Simulation summary

F4 La2 Sr1 Te2 (space group I4/mmm), uniaxially strained by +1% along [001]; PET-OMat-S (machine-learned potential); energy relative to the unstrained cell 0.494 meV/atom; uniaxial stress, positive in tension 0.744 GPa
In1 O3 Si1 (space group P-31m); DFT (PBEsol); volume 14 Å³/atom
CHF3 (space group P63), at 3 GPa; r2SCAN+D3(BJ) (remark: doubtful); hole mass (harmonic mean over directions) 7.758 m_e
B2 La2 N2 Ni1 Rh1 (space group P-4m2); TM; formation energy -1.1 eV/atom
InGa2B2Bi5 (space group R3m), +3.6% biaxial strain in the (0001) plane; rVV10; calculated band gap 0.0 eV
Pd1 Se4 Sn1 (space group C2/m), initial symmetry C2/m; MACE-MPA-0 (machine-learned potential) (remark: doubtful: it includes the strain energy of another functional's geometry); formation energy -0.3 eV/atom
As3 S1 Sc4 (space group Cmmm), lattice fixed to that of Sc₄P₃S; BEEF-vdW; density of states within about 0.2 eV of the Fermi level 0.232 states/eV per atom
As2 Bi1 Ca4 Mg2 Sb1 (space group Cm), uniaxially strained by +0.5% along [001]; DFT (PBEsol); volume 28 Å³/atom
Ca3 Pb1 Se4 (space group I4/mmm); WC (remark: doubtful: it includes the strain energy of another functional's geometry); energy relative to the P4/mmm order 0.077 meV/atom
GeGaSbSe (space group P3m1); PET-OMat-S+D3(BJ) (machine-learned potential); elastic constant C44 20.04 GPa; Poisson's ratio (Hill average) 0.235
C5 Ta1 Ti4 (space group I4/m), P = 10 GPa; WC; density of states within about 0.2 eV of the Fermi level 0.221 states/eV per atom
Mo1 S3 Se1 Ti1 (space group R3m); GFN1-xTB (tight binding) (remark: doubtful: it relaxed to a cell whose proportions differ from the given one's by over 8%); elastic constant C33 80.68 GPa; elastic constant C44 1.80 GPa; Poisson's ratio (Hill average) 0.365
Co1 Si1 Zr1 (space group Pnma), (100) in-plane biaxial strain of +1.5%; HSE06 hybrid DFT; volume 15 Å³/atom
Ga1 Sb1 (space group F-43m), lattice fixed to that of InSb; r2SCAN meta-GGA; mean distance to the nearest neighbour 2.840 Å; mean distance from the Ga site to its 4 nearest neighbours 2.840 Å
vacancy-ordered double perovskite Cs₂TeCl₆ (space group Fm-3m); DFT (PBEsol) (remark: doubtful: two programs disagree under PBEsol); longitudinal speed of sound in a polycrystal 2.329 km/s
Au9 Mn1 Ta2 (space group P4/mmm); DFT (PBEsol); density 17.75 g/cm³; lattice constant a 4.152 Å; mean distance from the Ta site to its 12 nearest neighbours 2.891 Å